Simulation summary

Formula  Symmetry  System  Method  Remark  Result
bixbyite diindium trioxide  -  Ga_In-C_O associate, in its lowest form at each charge  DD-r2SCAN  not checked against measurements  relaxation volume at charge +3, Fermi level at the top of the valence band 12.8 Å3; relaxation volume for q = +3, EF at the CBM 29.9 Å3
reaction Co(tmeda)(C2H5)Cl* → Co(tmeda)(C2H4)Cl* + H* on Co(0001)  -  tmeda: tetramethylethylenediamine  harmonic transition-state theory on RPBE//rev-vdW-DF2  the barrier may be far too high, as the path may not begin at the reactant's lowest pose; further bonds break past the saddle  200 °C forward rate constant, log10(k/s⁻¹) -8.7; 300 °C forward rate constant, log10(k/s⁻¹) -5.1; 400 °C forward rate constant, log10(k/s⁻¹) -2.6
hafnium(III) nitride  No. 225  dissolved Sn, rich limits set by the pure elements or spontaneous vacancies, ignoring other compounds  r²SCAN  this method missed its lab check  equilibrium Ea for Hf-vacancy-assisted diffusion from the ground-state site, Hf-rich 4.50 eV; Q (V_N mechanism, equilibrium, Hf-rich, from the most stable site) 4.18 eV; Q (V_Hf mechanism, equilibrium, N-rich, from the most stable site) 3.61 eV; equilibrium Ea for N-vacancy-assisted diffusion from the ground-state site, N-rich 6.84 eV
hydroxylated α-Al2O3(0001) (15.3 bridging OH/nm²)  -  C atom (in a molecule with no bond to the surface; bonded to H and 2 C; one of 3 alike) of intact adsorbed Ir(acac)3, coverage 0.73 per nm²  PBEsol ΔSCF on r2SCAN+rVV10 geometries  not checked against measurements  core-level C 1s binding-energy shift (relative to C bonded to H and 2 C in gaseous Ir(acac)3) -0.53 eV
interstitial Cl in amorphous Ga-Zn oxide (Ga:Zn = 1:1)  -  at a site where it rests at charge -1 as a chloride ion, with Cl bonded to Zn at 2.27 Å, Zn at 2.59 Å, Zn at 2.73 Å, Fermi level at the conduction band minimum, against ½Cl2  r²SCAN  a learned potential made the glass; not checked against measurements; one site in one model; includes a lasting rearrangement of the glass  E^f (q = -1) -2.12 eV
non-crystalline In-Zn oxide of metal composition In:Zn = 1:2  -  O atom (bonded to 1 In and 3 Zn; 3.52 Å from the defect) at an O vacancy holding one H (charge -1; as H on metal; the missing O was bonded to 2 In and 2 Zn; nearest metals Zn at 1.9 Å, In at 2.1 Å, Zn at 2.4 Å, In at 2.5 Å and Zn at 2.9 Å)  r²SCAN  such values missed their lab check; a learned potential made the glass; it may ionize in a larger cell; metals trap two of the electrons, and in HSE06 such forms are almost never as stable as charge +1; includes a lasting rearrangement of the glass  oxygen-17 quadrupolar coupling C_Q -1.74 MHz; electric-field-gradient (EFG) asymmetry η 0.71
ferroelectric Pca2_1 ZrO2(001) film sandwiched between B-terminated ZrB2(0001) electrodes under short-circuit conditions  -  8 cation planes thick, AlB2-type ZrB2 strained to fit the film, abrupt single-domain model, polarization counted from cubic fluorite  LDA on r2SCAN+rVV10 geometries  not checked against measurements  out-of-plane electric field in the film (negative when opposite to the polarization) 2.6 MV/cm
MgAl2O4  Fd-3m  spinel structure, in shear on (111) along [11-2], other stresses relaxed  r²SCAN  past the first instability in r2SCAN  change in volume when sheared to 35% strain -3.5 %; change in volume when sheared to 38.5% strain -3.5 %; change in volume when sheared to 42% strain -3.1 %; change in volume when sheared to 45.5% strain -2.6 %; change in volume when sheared to 49% strain -1.8 %; change in volume when sheared to 50.7% strain -1.4 %